amorphous InGaZnO4 with 6.9 OH per nm², band of the bend of OH bonded to Ga and In (the higher in wavenumber of 2 such; one mode per cell) at the reacting site after the step O-H* + TiCl4 → O-TiCl3* + HCl, 1.2 nm² cell by rev-vdW-DF2 (remark: not checked against measurements; one small patch, and a learned potential made the glass; the product may have lower forms) => integrated IR absorption intensity per cell, polarised along the surface normal 0.1 km/mol
clean NiSi(010) surface (indexed in Pnma with b as the shortest axis), surface Ni atom (bonded to 4 Si, and to C of the adsorbate; 0.3 Å above the adsorbate-free surface's top heavy atom; one of 2 alike) beside intact adsorbed dicobalt hexacarbonyl tert-butylacetylene, coverage 0.44 per nm² by PBEsol ΔSCF on r2SCAN+rVV10 geometries (remark: its lab check passed, but had no case like this; the thin slab distorts; the surface is metastable, as it has a lower form; partly dissociated, with a bond stretched by over 18%; a bond of the surface opens) => ΔBE(Ni 2p3/2) vs. the substrate peak -0.44 eV
amorphous GeSe2 network, one NH3 molecule, at one cell's bottleneck, centred 2.26 Å from the nearest atom of the undisturbed glass, closest contact H to Se 2.66 Å by r2SCAN+rVV10 (remark: a learned potential made the glass; one of the path's saddles is unconfirmed, so the barrier may be too low; a lower path may be missing) => length of the diffusive jump over the energy barrier 3.4 Å, maximum net displacement of a glass atom in the jump over the barrier 0.9 Å, hopping barrier for that one jump from its shallower minimum, using coarser settings 0.20 eV, barrier height of that single hop above the lower of its two minima, at coarser numerical settings 0.64 eV
gas-phase ion-pair formation e⁻ + Co(CO)2(NO)(NMe3) → Co(CO)2(NO)⁻ + NMe3⁺ + e⁻ by PBE0-D3(BJ)//ωB97X-D3(BJ) (remark: not checked against measurements) => thermochemical threshold at 0 K 6.90 eV